{"formula": "Ti6IrBi", "sg": "Pm-3", "case": "+1.5% biaxial strain in the (001) plane", "xc": "GGA-PBEsol", "average volume per atom [Å^3/atom]": 16.7}
{"formula": "W4V5", "sg": "P-3m1", "xc": "r2SCAN meta-GGA", "average volume per atom [Å^3/atom]": 14.3}
{"formula": "Al2Cu3Ni", "sg": "P-3m1", "xc": "r2SCAN meta-GGA", "average volume per atom [Å^3/atom]": 12.4}
{"formula": "CuSr2Ge", "sg": "R3m", "xc": "GGA-PBEsol", "average volume per atom [Å^3/atom]": 31.6}
{"formula": "Hg2Zn2Se3Te", "sg": "P3m1", "xc": "HSE06 hybrid DFT", "average volume per atom [Å^3/atom]": 27.7}
{"formula": "BeCaBaSb2", "sg": "Cmc21", "case": "at 1 GPa", "xc": "r2SCAN meta-GGA", "average volume per atom [Å^3/atom]": 29.4}
{"formula": "TiZr2N", "sg": "P63/mmc", "xc": "r2SCAN+D3(BJ)-ATM", "average volume per atom [Å^3/atom]": 16.6}
{"formula": "Cs3PS3", "sg": "R3m", "xc": "TM", "average volume per atom [Å^3/atom]": 32.5}
{"formula": "K3BrCl2F6", "sg": "C2/m", "xc": "HISS", "average volume per atom [Å^3/atom]": 23.4}
{"formula": "ScInNa2S4", "sg": "P-3m1", "xc": "vdW-DF-cx", "average volume per atom [Å^3/atom]": 20.8}
{"formula": "AlInSc2N4", "sg": "R3m", "xc": "PET-OMAD-S (machine-learned potential)", "average volume per atom [Å^3/atom]": 10.8}
{"formula": "GeSi5C2", "sg": "Amm2", "case": "at 3 GPa", "xc": "TPSS", "average volume per atom [Å^3/atom]": 14.9}